Simulation summary

RuPtW [P4/nmm] (at the lattice parameters of WPtCu) was studied in HSE06, where its electronic DOS in a window of about ±0.2 eV centered on the Fermi energy equals 0.547 states/eV per atom.

SnTi₂N [R3̄m] was studied in HSE06, where its electronic DOS in a window of about ±0.2 eV centered on the Fermi energy equals 0.477 states/eV per atom and its average band velocity magnitude at EF equals 5.379 10⁵ m/s.

ScTiFe4 [F-43m] was studied in r2SCAN+rVV10 (remark: doubtful), where its electronic DOS in a window of about ±0.2 eV centered on the Fermi energy equals 0.388 states/eV per atom, its spin polarization near the Fermi level equals -16.43 % and its maximum local spin moment equals 2.518 Bohr magnetons.

Within HISS, ZrHfN [Cmmm] is found to have an electronic DOS in a window of about ±0.2 eV centered on the Fermi energy of 0.331 states/eV per atom.